Simulation summary

ZrTe (zirconium monotelluride) (space group P4/nmm), freestanding sheet, 2 layers / vdW-DF3-opt2 / work function: 3.8 eV